Computed values

We ran DFT (r2SCAN) on 2H-LiNbSe2 and found that its magnetic moment is 0.0 Bohr magnetons per atom.

We ran hybrid DFT (HSE06) on Hg2Mo2O7 [P-1] and found that its calculated direct band gap is 3.03 eV and its bandgap calculated with spin–orbit coupling (SOC) is 3.04 eV.

When Zn3Ti4N7 [R3] is calculated with DFT (r2SCAN), the ΔH_f is -1.1 eV per atom.

When SiAs4S4 [I-4] is calculated with r2SCAN+rVV10, the shear modulus G is 12 GPa and the elastic modulus (E) is 30 GPa.

We ran r2SCAN+rVV10 on the (101) surface of PtSiS3 [C2/m] and found that its γ_surf is 0.2 J/m².

When the (100) face of magnesium antimonide [Fdd2] is calculated with DFT (r2SCAN), the γ_surf is 0.5 J/m².

We ran strained cells' levels (r2SCAN, without spin-orbit coupling) on ordered Mg0.75Hg0.25Se [P-43m] and found that its electron deformation potential is 2.3 eV.

We ran DFT (r2SCAN) on Cu3Ge [P63/mmc] and found that its ΔH_f is 0.1 eV per atom.

We ran HSE06, with r2SCAN's spin-orbit correction on Lu3InO6 [Ia-3] (wavelength: 193, thickness: 1200, diameter: 40, bias: 3, gap: HSE06, bands: semilocal) and found that its calculated energy gap of the photodiode's absorbing layer is 3.78 eV.

When ordered CdSb0.75As0.25 [P21] (temperature: 600, bands: hse06, carriers: electrons, doping: 19) is calculated with strained cells' levels (r2SCAN, without spin-orbit coupling), the electron deformation potential is 2.5 eV.

When ordered Ge0.125Si0.875C [P-4m2] (temperature: 300, carriers: electrons, doping: 19) is calculated with r2SCAN's bands with HSE06's correction to the gap (without spin-orbit coupling), the calculated bandgap used in the calculation is 2.27 eV.

We ran r2SCAN+rVV10 on W2Si3As3SeS3 [P-6] and found that its calculated band gap is 1.0 eV.

We ran r2SCAN+U on FeNbO4 [P21212] and found that its shear modulus G is 78 GPa and its elastic modulus (E) is 208 GPa.

We ran DFT (r2SCAN) on Ti4ON4 [I4/m] and found that its hyperbolic bandwidth is 0.00 eV, its chroma C* is 21, its lightness L* is 52, its CIE a* is 17, its CIE 1976 colour parameter b* is -12 and its minimum ħω_p over polarizations is 3.16 eV.

When Gd2Po2O7 [Fd-3m] is calculated with HSE06, on the structure from r2SCAN, the HSE06 electronic dielectric constant is 5.45.

When LaThAs2 [R-3m] is calculated with r2SCAN+rVV10, the volume is 28 A^3/atom.